At the PBE+D3(BJ) level, ordered Sb₂S₁.₅Te₁.₅ in Cm shows a calculated direct gap Eg,dir of 0.581 eV. At the DFT (PBE) level, a (112̄0)-oriented BeZnO₂ surface in P3m1 (t_film = 5.9 Å) shows a calculated direct gap Eg,dir of 2.571 eV. According to HSE06@PBE, a (112̄0)-oriented RbO₃Cl surface in R3m (t_film = 12.1 Å) has a calculated direct gap Eg,dir of 6.728 eV. At the HSE06 hybrid DFT level, the (10-10) surface of wurtzite AlP in P63mc (10.1 Å film) shows a calculated direct gap Eg,dir of 2.708 eV. In the lab, bulk AlP (F-43m) shows a smallest direct gap of 3.56 eV (300 K). At the DFT (PBE) level, Li₃PS₂Se₂ in P4̄2₁m shows a calculated direct gap Eg,dir of 2.169 eV. At the HSE06@PBE level, a (010)-oriented ordered Hf₀.₅Zr₀.₅O₂ surface in P2₁/m (t_film = 7.2 Å) shows a calculated direct gap Eg,dir of 5.574 eV. At the HSE06 hybrid DFT level, the (110) surface of Mg3ZnO4 in P4/mmm (10.7 Å film) shows a calculated direct gap Eg,dir of 4.369 eV. At the DFT (PBEsol) level, the (11-20) surface of InGaAlAs3 in P3m1 (6.2 Å film) shows a calculated direct gap Eg,dir of 0.565 eV. According to PBE0, a (112̄0)-oriented Sc₂CSe surface in R3m (t_film = 11.4 Å) has a calculated direct gap Eg,dir of 2.550 eV. At the rev-vdW-DF2 level, a (112̄0)-oriented NaYF₄ surface in R3̄m (t_film = 7.9 Å) shows a calculated direct gap Eg,dir of 5.992 eV. At the PBE0@PBE level, a (112̄0)-oriented InAl₂Sb₃ surface in P3m1 (t_film = 6.7 Å) shows a calculated direct gap Eg,dir of 1.598 eV. According to PBE0@PBE, a (100)-oriented ordered Si₀.₅Ge₀.₅ surface in Ama2 (7.8 Å thick hydrogen-passivated film) has a calculated direct gap Eg,dir of 2.424 eV.